Calculated properties

We ran DFT (PBE) on Li3AgB4C4 in P2/m and found that its conduction-band effective mass is 0.27 m_e. When InGa₃Te₂Se₂ in P3m1 is calculated with r²SCAN+D3(BJ)-ATM, the conduction-band effective mass is 0.13 m_e. When Sr6SiGeO2 in Pmma (+1.6% biaxial strain in the (001) plane) is calculated with DFT (PBE) (remark: doubtful: the gap is so narrow that the bands may be inverted), the conduction-band effective mass is 0.11 m_e. We ran PW91 on LuScSi₂Se₇ in C2 (at p = 8 GPa) and found that its conduction-band effective mass is 0.50 m_e. When thallium bismuth selenide (TlBiSe₂) in R3̄m (at p = 3 GPa) is calculated with LAK, the conduction-band effective mass is 0.16 m_e. When BaSrZr₂O₆ in P4/mmm is calculated with DFT-LDA, the conduction-band effective mass is 0.47 m_e. We ran r²SCAN+D3(BJ) on Ga₂SiO₅ in Pnnm (biaxially strained by +1% in the (010) plane) and found that its conduction-band effective mass is 0.36 m_e. We ran RPBE+D3 on Cs6AuCuO2 in P-6m2 and found that its conduction-band effective mass is 0.50 m_e. When cubic strontium stannate in Pm3̄m (-2% axial strain in the [111] direction) is calculated with DFT (PBE), the conduction-band effective mass is 0.18 m_e. We ran PBE+D3(BJ) on W₃MoS₄Se₄ in P3m1 (biaxially strained by -2% in the (0001) plane) and found that its conduction-band effective mass is 0.47 m_e. When Zr₃SiO₈ in P4̄3m (+3.6% axial strain in the [110] direction) is calculated with DFT (PBEsol), the conduction-band effective mass is 2.56 m_e. When Mg2CdO3 in C2/m (+1.5% biaxial strain in the (100) plane) is calculated with DFT (PBEsol), the conduction-band effective mass is 0.25 m_e. We ran DFT (r2SCAN) on Pb₃CdSnS₅ in I4mm (remark: doubtful: the gap is so narrow that the bands may be inverted) and found that its conduction-band effective mass is 0.26 m_e. When HfWO5 in Pmn21 (at 4 GPa) is calculated with DFT (PBE), the conduction-band effective mass is 0.71 m_e. When Sn2GeSiO8 in C2/m is calculated with DFT (PBEsol), the conduction-band effective mass is 0.19 m_e. When Ge2SiN4 in Pm is calculated with DFT (PBE), the conduction-band effective mass is 0.33 m_e.